## Ni<sub>4</sub>TiSiO<sub>8</sub> (F-43m), uniaxially strained by +1.6% along [001]
DFT (r2SCAN) results
maximum local spin moment: 1.633 μ_B
strain energy E<sub>s</sub>: 1.688 meV atom⁻¹
σ<sub>uniaxial</sub> (tensile > 0): 3.435 GPa

## V<sub>2</sub>Cl<sub>3</sub>Br<sub>3</sub>, two-dimensional (2D) nanosheet
hybrid DFT (HSE06) results
maximum local spin moment: 1.775 μ_B

## Mn2YNbO6 (Cc)
DFT-PBE results
maximum local spin moment: 4.401 μ_B

## Mg<sub>3</sub>FePt<sub>2</sub> (Fd-3m)
DFT-PBE results
maximum local spin moment: 2.910 μ_B

## Co3O4 (Fd-3m), +2.4% biaxial strain in the (111) plane, other dimensions held
DFT-PBEsol results
maximum local spin moment: 2.244 μ_B
average in-plane stress (tensile positive): 11.52 GPa
lab value: unstrained Co3O4 (Fd-3m): ordered moment 3.25 μB (for Co, 4.2 K, Co2+ site)

## potassium tetrafluorocuprate(II) (I4/mmm)
DFT (r2SCAN) results
remark: not the ground state
maximum local spin moment: 0.736 μ_B

## TlInVO<sub>4</sub> (P-3m1)
PBE+U results
maximum local spin moment: 0.000 μ_B

## CdV<sub>2</sub>B<sub>2</sub>O<sub>7</sub> (R-3c)
DFT (r2SCAN) results
maximum local spin moment: 1.810 μ_B

## Ni<sub>15</sub>Al<sub>4</sub>Ge (P4/mmm), shear strain of +1.5% between the [110] and [001] directions
DFT-PBEsol results
maximum local spin moment: 0.002 μ_B
strain energy E<sub>s</sub>: 3.269 meV atom⁻¹
τ: 2.025 GPa

## Tl<sub>3</sub>MnF<sub>6</sub> (R-3)
PBE+U results
maximum local spin moment: 4.670 μ_B

## MnIn<sub>2</sub>TiO<sub>6</sub> (P-6m2)
DFT (LDA) results
maximum local spin moment: 3.118 μ_B

## CoGeH<sub>3</sub> (Cmcm), fixed CoSnH<sub>3</sub> cell
rev-vdW-DF2 results
remark: doubtful
maximum local spin moment: 0.019 μ_B